Computed values

Q: What does PBEsol give for KLa2NbO6 in C2/m, #12?
A: The calculated Eg is 3.79 eV.

In experiments on unstrained HfO3Sr (cubic perovskite, Pm-3m), the band gap is 6.1 eV.
Task: estimate the GW (G₀W₀@r2SCAN) result for HfO3Sr in Imma, #74 (on the lattice of SrPtO3).
Answer: calculated Eg 5.96 eV